Calculated properties

Task: estimate the PBEsol result for Ru (-1.5% strain applied along the [0001] axis) (remark: doubtful).
Answer: strain-induced change in total energy 5.918 meV per atom

Q: What does HSE06 give for MgTiN2 (space group R-3m)?
A: The theoretical minimum direct band gap is 2.555 eV.